First-principles data

## clean (100) facet of the cubic polymorph of TaN (distorted structure), surface Ta atom (bonded to 5 N, and to Br of the adsorbate; 0.5 Å below the adsorbate-free surface's top heavy atom) beside reacted HBr (split into Br (on Ta) and H (on Ta)), areal coverage of 0.65 per square nanometer
r2SCAN ΔSCF on r2SCAN+rVV10 geometries results
remark: its lab check passed, but had no case like this; the thin slab distorts; the surface is metastable, as it has a lower form; the slab is probably too thin, so it may be 0.4 eV off; other products may be lower
ΔBE(Ta 4f7/2) vs. the substrate peak: -0.03 eV
Ta 4f7/2 XPS shift due to initial-state effects, measured from the substrate's own peak: -0.12 eV
relaxation contribution to the Ta 4f7/2 chemical shift with respect to the substrate peak: 0.09 eV